DFT results

Calculations on Cr9C7N2 (P-6m2) (element: N, hole: whole) with r2SCAN, with a whole hole yield a first inflection point of the N K-edge with a full core hole of 398.3 eV, a position of the first N K-edge XANES peak (full core hole) of 398.8 eV, a cross-section σ at the first nitrogen K-edge NEXAFS peak with a full 1s hole of 2.871 Mb and a photon energy of the most intense N 1s NEXAFS resonance with a full core hole of 398.8 eV.